a TaMoN2(11-20) slab (P-3m1) (8.6 Å thick film) was studied in DFT-LDA (remark: doubtful: it includes the strain energy of another functional's geometry), where its surface formation energy equals 3.18 J/m².
Mg substituting for V in alpha-V2O5 (Pmmn) (1 in 8) was studied in DFT (PBEsol) (remark: doubtful: the cell's symmetry or starting geometry may have kept it from a lower structure), where its energy of substitution equals 6.26 eV.